1. amorphous InGaZnO₄ (a-InGaZnO₄), Ga atom (bonded to 4 O; 3.41 Å from the defect) at interstitial H (charge -1; as H on metal; nearest metals In at 1.9 Å, In at 2.0 Å, Ga at 3.2 Å, Ga at 3.3 Å and Ga at 3.4 Å): HSE06 on r2SCAN geometries (remark: such values missed their lab check; a learned potential made the glass; usually not the lowest form at this charge; includes a lasting rearrangement of the glass) quadrupole coupling C_Q of ⁷¹Ga 23.7 MHz